{"formula": "reactant complex of the gas-phase protolysis Cu(P(CH3)3)(acac) + CH3OH → Cu(P(CH3)3)(CH3O) + Hacac", "case": "singlet; Hacac: acetylacetone (enol), acac: acetylacetonate", "xc": "ωB97X-D3(BJ)", "Cu–O separation for the bond that undergoes scission in the reaction [Å]": 1.97, "Mayer bond order of the Cu–O bond broken in the reaction": 0.75, "H–O separation for the bond that undergoes scission in the reaction [Å]": 0.98, "Mayer bond order of the H–O bond broken in the reaction": 0.94, "d(Cu–O) for the bond formed by the reaction [Å]": 3.57, "Mayer bond index of the Cu-O bond that the reaction creates": 0.00}
{"formula": "transition state of the gas-phase ligand exchange Cu(acac)2 + Al(CH3)3 → Cu(acac)(CH3) + Al(acac)(CH3)2", "case": "doublet path; acac: acetylacetonate", "xc": "ωB97X-D3(BJ)", "Cu-O distance (breaking bond) [Å]": 2.00, "Cu-O Mayer bond order (breaking bond)": 0.76, "Al-C distance (breaking bond) [Å]": 2.37, "Al-C Mayer bond order (breaking bond)": 0.40, "bond-forming Cu···C distance [Å]": 2.05, "Mayer bond index for the forming Cu-C bond": 0.80}